DFT results

Calculations on LiRhSe2 (R3m) with LDA (remark: doubtful: it includes the strain energy of another functional's geometry) yield a formation energy of -0.70 eV per atom. Calculations on Y3AuZn2 (P-3m1) with r²SCAN yield a formation energy of -0.58 eV per atom. Calculations on AgCu (Pm-3m) with HSE (remark: doubtful: it includes the strain energy of another functional's geometry) yield a formation energy of 0.10 eV per atom. With r2SCAN+D3(BJ), we obtain for InBi$_5$S$_2$Se$_2$Te$_5$ (Cm) a formation energy of -0.37 eV per atom.